At the r2SCAN+rVV10 level, tetragonal Au₄BaSb₄ (space group P4₂/n) shows a resistivity times mean free path along worst axis of 71.0 ×10⁻¹⁶ Ω m².